Calculated properties

r2SCAN meta-GGA predicts that Cu5Pd4Si [P-1] has a colour CIELAB (L*) of 83, a colour CIELAB (a*) of 0.00, a colour CIELAB (b*) of 6 and a colour CIELAB (C*) of 6. r2SCAN meta-GGA predicts that InLa2Sn5 [Pbam] has a states at Fermi level with spin-orbit coupling of 0.48 per eV per atom. r2SCAN meta-GGA predicts that La2MgGa6 [P-3m1] has a permittivity at 633 nm (ε1) of -3.9 and a permittivity at 633 nm (ε2) of 31. r²SCAN shifted to the HSE06 gap predicts that SrMg2O3 [Immm] has an onset of direct absorption at 1 per μm of 5.21 eV, a computed onset above band gap of 0.23 eV, an onset of direct absorption at 10 per μm of 5.98 eV, a direct absorption at 589 nm of 0.00 per μm and an efficiency of an ideal solar cell 0.5 μm thick by direct absorption of 0.0 %.